Calculated properties

r²SCAN+rVV10 run on clean Si(111)-2×2 with adatoms, band of the twist of SiH2 bonded to two Si (mixed with the rock of SiH3 bonded to Si; one mode per cell) at the reacting site after the step Si2H6(g) → Si2H5* + H* (at an adatom and the nearest rest atom (bare Si and bare Si)), 1.5 nm² cell (remark: not checked against measurements; this method's intensities are noisy on Si and Ge, and weak ones by twofold or more; the product may have lower forms) finished: IR band intensity per simulation cell (electric field along the surface normal) = 4.4 km/mol
DFT-PBEsol run on hydroxylated (101) face of α-cristobalite SiO2 with 4.9 OH nm⁻² present as single silanols, band of the C-C stretch of CH bonded to two C (mixed with the bend of CH bonded to two C; skeletal bend at Si bonded to C and three O; the 3rd highest in wavenumber of 4 such; one mode per cell) at the reacting site after the step O-H* + SiPh(OMe)3 → O-SiPh(OMe)2* + MeOH, 1.6 nm² cell (remark: not checked against measurements; the product may have lower forms; rough, from few k-points) finished: in-plane IR intensity per cell (x + y) = 1.8 km/mol